Simulation summary

Compound & Case & Theory & Remark & Result \\
\hline
reaction cyclo[CH2CHCHCHCHCH]* → C6H6* + H* on Si-terminated C54-TiSi2(111) & - & harmonic transition-state theory on RPBE//rev-vdW-DF2 & - & log10 of the forward rate constant in s⁻¹ (200 °C) 9.8; log10 of the forward rate constant in s⁻¹ (300 °C) 10.5; log10 of the forward rate constant in s⁻¹ (400 °C) 11.0; log10 of the backward rate constant in s⁻¹ (300 °C, per site at unit coverages) 1.6 \\
reaction Mo(CH2CHCH2)Cp(CO)2* → MoCp(CO)2* + CH2CHCH2* on Mo(321) & - & harmonic transition-state theory on rev-vdW-DF2 & this method missed its lab check on barriers; the barrier may be far too high, as the path may not begin at the reactant's lowest pose; no saddle was found on the path & log10 of the forward rate constant in s⁻¹ (200 °C) 1.9; log10 of the forward rate constant in s⁻¹ (300 °C) 4.1; log10 of the forward rate constant in s⁻¹ (400 °C) 5.6; log10 of the backward rate constant in s⁻¹ (300 °C, per site at unit coverages) -6.0; log10 of the reaction probability per collision from the gas (300 °C) 0.0 \\
surface reaction SiH$_3$SiH$_2$SiH$_2$(ad) → SiH$_3$SiH$_2$(ad) + SiH$_2$(ad) on Si-terminated MoSi$_2$(10$\bar{1}$1) (hexagonal phase) & - & harmonic transition-state theory on r²SCAN+rVV10//rev-vdW-DF2 & the same calculation in rev-vdW-DF2 missed its lab check on barriers; a bond is so stretched that an adsorbate may be little more than its pieces; the saddle has no imaginary mode on a rigid slab; a lower path, on which other bonds change too, may exist; the barrier may be far too high, as the path may not begin at the reactant's lowest pose & log10 of the forward rate constant in s⁻¹ (200 °C) 5.7; log10 of the forward rate constant in s⁻¹ (300 °C) 7.1; log10 of the forward rate constant in s⁻¹ (400 °C) 8.0; log10 of the backward rate constant in s⁻¹ (300 °C, per site at unit coverages) 1.2 \\
cyclo[C(C(CH$_2$)$_2$)CH(O)CHC(CH)CHCH]* → cyclo[C(C(CH$_2$)$_2$)CH(O)CHC(C)CHCH]* + H* on Ru(0001) & - & harmonic transition-state theory on RPBE//rev-vdW-DF2 & - & log10 of the forward rate constant in s⁻¹ (200 °C) 10.2; log10 of the forward rate constant in s⁻¹ (300 °C) 10.7; log10 of the forward rate constant in s⁻¹ (400 °C) 11.1; log10 of the backward rate constant in s⁻¹ (300 °C, per site at unit coverages) 8.0 \\
dissociation of adsorbed SiCl$_4$ into adsorbed SiCl$_3$ and Cl on the Ni/Si-terminated NiSi(111) surface & - & harmonic transition-state theory on RPBE//rev-vdW-DF2 & the reactant is unbound in this method, so this means little & log10 of the forward rate constant in s⁻¹ (200 °C) 3.9; log10 of the forward rate constant in s⁻¹ (300 °C) 5.3; log10 of the forward rate constant in s⁻¹ (400 °C) 6.4 \\
SiBr$_2$I* → SiBr$_2$* + I* on the Si-terminated NbSi$_2$(10$\bar{1}$2) surface & - & harmonic transition-state theory on rev-vdW-DF2 & this method missed its lab check on barriers & log10 of the forward rate constant in s⁻¹ (200 °C) 11.7; log10 of the forward rate constant in s⁻¹ (300 °C) 11.8; log10 of the forward rate constant in s⁻¹ (400 °C) 11.9; log10 of the backward rate constant in s⁻¹ (300 °C, per site at unit coverages) 8.1 \\
breakdown of CH$_3$NH already adsorbed on N/Ti-terminated TiN(100) into CH$_3$* and NH* & - & harmonic transition-state theory on r²SCAN+rVV10//rev-vdW-DF2 & the same calculation in rev-vdW-DF2 missed its lab check on barriers & log10 of the forward rate constant in s⁻¹ (200 °C) -12.0; log10 of the forward rate constant in s⁻¹ (300 °C) -7.6; log10 of the forward rate constant in s⁻¹ (400 °C) -4.5; log10 of the backward rate constant in s⁻¹ (300 °C, per site at unit coverages) -4.8 \\
surface decomposition of C$_2$H$_2$* to CHC* + H* on the Al termination of θ-CuAl$_2$(001) & - & harmonic transition-state theory on rev-vdW-DF2 & this method missed its lab check on barriers & log10 of the forward rate constant in s⁻¹ (200 °C) -1.5; log10 of the forward rate constant in s⁻¹ (300 °C) 1.2; log10 of the forward rate constant in s⁻¹ (400 °C) 3.0; log10 of the reaction probability per collision from the gas (300 °C) 0.0 \\
scission of SiHI$_2$* into SiI$_2$* and H* on the (011) face of IrSi terminated by Si (axes b < a < c) & - & harmonic transition-state theory on rev-vdW-DF2 & this method missed its lab check on barriers & log10 of the forward rate constant in s⁻¹ (200 °C) 8.4; log10 of the forward rate constant in s⁻¹ (300 °C) 9.2; log10 of the forward rate constant in s⁻¹ (400 °C) 9.8; log10 of the backward rate constant in s⁻¹ (300 °C, per site at unit coverages) 6.2 \\
elementary step CHCO* + * → CH* + CO* on Ir(111) & - & harmonic transition-state theory on optB88-vdW//rev-vdW-DF2 & the same calculation in rev-vdW-DF2 missed its lab check on barriers & log10 of the forward rate constant in s⁻¹ (200 °C) 9.2; log10 of the forward rate constant in s⁻¹ (300 °C) 9.9; log10 of the forward rate constant in s⁻¹ (400 °C) 10.4; log10 of the backward rate constant in s⁻¹ (300 °C, per site at unit coverages) -2.1 \\
the reaction AlH(Me-amd)* → Al(Me-amd)* + H* on Co(0001) & Me-amd: N,N'-dimethylacetamidinate & harmonic transition-state theory on optB88-vdW//rev-vdW-DF2 & the same calculation in rev-vdW-DF2 missed its lab check on barriers & log10 of the forward rate constant in s⁻¹ (200 °C) 3.6; log10 of the forward rate constant in s⁻¹ (300 °C) 4.9; log10 of the forward rate constant in s⁻¹ (400 °C) 5.9; log10 of the backward rate constant in s⁻¹ (300 °C, per site at unit coverages) 4.3 \\
reaction Al(N(CH3)2)2(CH3)* → Al(N(CH3)2)2* + CH3* on Al-terminated Al3Ti(110) & - & harmonic transition-state theory on rev-vdW-DF2 & this method missed its lab check on barriers & log10 of the forward rate constant in s⁻¹ (200 °C) 6.4; log10 of the forward rate constant in s⁻¹ (300 °C) 7.7; log10 of the forward rate constant in s⁻¹ (400 °C) 8.6; log10 of the backward rate constant in s⁻¹ (300 °C, per site at unit coverages) 8.8; log10 of the reaction probability per collision from the gas (300 °C) 0.0 \\
dissociation of adsorbed NH$_3$ into adsorbed NH$_2$ and H on the Al/Co-terminated CoAl(110) surface & - & harmonic transition-state theory on r²SCAN+rVV10//rev-vdW-DF2 & the same calculation in rev-vdW-DF2 missed its lab check on barriers; the slab's lower magnetic state isn't used & log10 of the forward rate constant in s⁻¹ (200 °C) 3.7; log10 of the forward rate constant in s⁻¹ (300 °C) 5.2; log10 of the forward rate constant in s⁻¹ (400 °C) 6.3; log10 of the backward rate constant in s⁻¹ (300 °C, per site at unit coverages) 0.6; log10 of the reaction probability per collision from the gas (300 °C) -1.3 \\
AlHI* → AlH* + I* on Cu(111) & - & harmonic transition-state theory on rev-vdW-DF2 & this method missed its lab check on barriers; an adsorbate has partly split & log10 of the forward rate constant in s⁻¹ (200 °C) 12.0; log10 of the forward rate constant in s⁻¹ (300 °C) 12.0; log10 of the forward rate constant in s⁻¹ (400 °C) 12.1 \\
the reaction Al(CH3CH(CH2)CH3)3I* → Al(CH3CH(CH2)CH3)3* + I* on Al/Sc-terminated Al3Sc(111) & - & harmonic transition-state theory on RPBE//rev-vdW-DF2 & an adsorbate has partly split & log10 of the forward rate constant in s⁻¹ (200 °C) 12.0; log10 of the forward rate constant in s⁻¹ (300 °C) 12.1; log10 of the forward rate constant in s⁻¹ (400 °C) 12.2 \\
the reaction CH2C* → CHC* + H* on Si-terminated ZrSi2(021) (axes c < a < b) & - & harmonic transition-state theory on optB88-vdW//rev-vdW-DF2 & the same calculation in rev-vdW-DF2 missed its lab check on barriers & log10 of the forward rate constant in s⁻¹ (200 °C) 3.5; log10 of the forward rate constant in s⁻¹ (300 °C) 5.1; log10 of the forward rate constant in s⁻¹ (400 °C) 6.2; log10 of the backward rate constant in s⁻¹ (300 °C, per site at unit coverages) 4.3 \\